Computed values

PBEsol gives In7P3As4 in R3m a formation energy per atom of -0.19 eV atom⁻¹.
r2SCAN predicts that InAsS3Se in P1 has a formation energy per atom of -0.32 eV atom⁻¹.
PET-MAD-S 1.6 (machine-learned potential) predicts that GaIn4As3P2 in R3m has a formation energy per atom of -0.36 eV atom⁻¹.
BEEF-vdW predicts that CoCu2Br4 in I-42m has a formation energy per atom of -0.49 eV atom⁻¹.
r2SCAN gives ScInO3 in R-3 a formation energy per atom of -2.82 eV atom⁻¹.
WC predicts that BaMgRh2N2 in P4/mmm has a formation energy per atom of -0.35 eV atom⁻¹.
MACE-MPA-0 (machine-learned potential) gives AuPt5 in Cmmm a formation energy per atom of 0.05 eV atom⁻¹.
MACE-MPA-0 (machine-learned potential) predicts that Pt4Ru2Sc3Zr3 in I4/mmm has a formation energy per atom of -0.95 eV atom⁻¹.
PET-MAD-S 1.6 (machine-learned potential) gives ZrGe5Ta2C2 in I4/mmm a formation energy per atom of 0.78 eV atom⁻¹.
vdW-DF-cx gives CdZnZrLu in I4/mmm a formation energy per atom of -0.22 eV atom⁻¹.
In experiments on BeS (zincblende, F-43m), the formation enthalpy is -56 kcal/mol (298.15 K, solution calorimetry). rev-vdW-DF2 gives NiAs-type beryllium sulfide a formation energy per atom of -0.73 eV atom⁻¹.
HSE06 gives Ca2BaPAs in P4mm a formation energy per atom of -1.15 eV atom⁻¹.
r2SCAN gives Ag5Pd in R32 a formation energy per atom of -0.05 eV atom⁻¹.
BEEF-vdW gives AgSr2LiP2 in P-6m2 a formation energy per atom of -0.89 eV atom⁻¹.
PBEsol predicts that ordered Sr0.5Ca0.5Mg2AlSn in Amm2 has a formation energy per atom of -0.31 eV atom⁻¹.
RPA@PBEsol gives VSTe in P-6m2 (remark: doubtful: it includes the strain energy of another functional's geometry) a formation energy per atom of -0.64 eV atom⁻¹.
HSE06 predicts that ordered Ta0.75Nb0.25N in Pmm2 (remark: doubtful: it includes the strain energy of another functional's geometry) has a formation energy per atom of -1.29 eV atom⁻¹.
LDA gives ordered Hg0.2Zn0.8Te0.6S0.4 in P1 (remark: doubtful: it includes the strain energy of another functional's geometry) a formation energy per atom of -0.48 eV atom⁻¹.
PBEsol predicts that CsRbS2 in Pmc21 has a formation energy per atom of -0.95 eV atom⁻¹.
r2SCAN+SOC predicts that ZrNb2C in Cmmm has a formation energy per atom of -0.47 eV atom⁻¹.
HSE06 gives ordered AlP0.4As0.4Sb0.2 in R3m a formation energy per atom of -0.56 eV atom⁻¹.
r2SCAN-L gives Ta2Cr2C3 in C2/m (remark: doubtful: it includes the strain energy of another functional's geometry) a formation energy per atom of -0.42 eV atom⁻¹.
HSE06 gives Na2Cs2OAt2 in I4/mmm a formation energy per atom of -1.38 eV atom⁻¹.
PET-MAD-S 1.6 (machine-learned potential) gives MgHgZn3S5 in R3m a formation energy per atom of -0.97 eV atom⁻¹.
LAK predicts that CdTl4Sb4S in R3m (remark: doubtful: it includes the strain energy of another functional's geometry) has a formation energy per atom of -0.02 eV atom⁻¹.
r2SCAN predicts that SnGa3Ba in I4mm has a formation energy per atom of -0.47 eV atom⁻¹.
PET-OMAD-S (machine-learned potential) predicts that ordered In0.5Ga0.25Al0.25As in Cm has a formation energy per atom of -0.26 eV atom⁻¹.
RPA@r2SCAN predicts that LiNiRhSc in F-43m has a formation energy per atom of -0.40 eV atom⁻¹.
PBEsol predicts that La4CSeS2 in P2/m has a formation energy per atom of -1.62 eV atom⁻¹.
PBEsol gives La2SeSHF in P3m1 ((1,1) superlattice) a formation energy per atom of -2.34 eV atom⁻¹.
r2SCAN gives ordered PbS0.8Se0.2 in C2/m a formation energy per atom of -0.69 eV atom⁻¹.
PBEsol gives Li2ZnBr4 in P-42m a formation energy per atom of -1.37 eV atom⁻¹.